Simulation summary

formula; system; functional; remark; common logarithm of the reaction probability per surface collision from the gas phase at 300 °C, layer blocking not included
dissociation of adsorbed MoO2Cl2 into adsorbed MoO2Cl and Cl on H-precovered Mo(110) (5.3 H atoms per nm²); periodic surface cell of 1.12 square nanometres; harmonic transition-state theory on r2SCAN+rVV10//rev-vdW-DF2; "the same calculation in rev-vdW-DF2 missed its lab check on clean surfaces' barriers; may be too fast, as any rise to the separated fragments isn't counted"; 0.0
reaction Ru(cymene)(chd)* → Ru(chd)* + cymene* on Ru(0001) precovered with 0.6 cymene per nm²; 1.59 nm² cell, chd: 1,3-cyclohexadiene, cymene: p-cymene; harmonic transition-state theory on rev-vdW-DF2; "this method missed its lab check on clean surfaces' barriers; the barrier may be too high, as the path starts above the reactants' lowest state; any barrier to entering the layer is left out; may be too fast, as any rise to the separated fragments isn't counted"; -0.3